K2La2PaSe6 (space group C2/m, monoclinic) by r²SCAN+rVV10 -> energy separation between the spin-up and spin-down valence band maxima 1.81 eV, energy separation between the spin-up and spin-down conduction band minima 0.11 eV
Mg8RuCu2 (space group Immm) by r2SCAN meta-GGA -> enthalpy of formation -0.01 eV/atom
C8H20Cl4N2Pb (space group P21/c, monoclinic) by r²SCAN+rVV10 -> electron effective mass m* (in-plane) 0.42 m0, density of states effective mass for electrons 1.2 m0, CB effective density of states at room temperature 3.3e+19 per cm³, energy distance from the lowest conduction band to the next 0.17 eV, hole eff. mass 0.70 m0, hole effective mass parallel to the layers 0.47 m0
AlCo6Sc5 (space group Cmmm, orthorhombic) by r2SCAN meta-GGA -> mean Bader basin volume V_Bader of Sc 10.4 Å3, mean Bader basin volume V_Bader of Co 19.2 Å3, mean Bader basin volume V_Bader of Al 9.7 Å3
Cs4La3PaS8 (space group R-3m, rhombohedral) by r²SCAN+rVV10 -> enthalpy of formation -2.06 eV/atom
C26H30N8NiS4 (space group P-1) by r²SCAN+rVV10 -> C–H nearest-neighbor distance 1.08 Å, C–N nearest-neighbor distance 1.16 Å, first-neighbor distance r(C–C) 1.36 Å, C–S nearest-neighbor distance 1.74 Å, Ni–S nearest-neighbor distance 2.16 Å
Ni4RhSc (space group F-43m, cubic) by r2SCAN meta-GGA -> free-carrier plasma frequency 3.19 eV, Fermi-surface rms average of vF 2.23 ×10⁵ m/s, ρ·λ 12.6 ×10⁻¹⁶ Ω m², spin polarization of the current 10 %
molybdenum diboride (space group P63/mmc, hexagonal) by r2SCAN meta-GGA -> partial DOS of Mo 4d states at EF per eV and Mo atom 0.60, partial DOS of B 2p states at EF per eV and B atom 0.052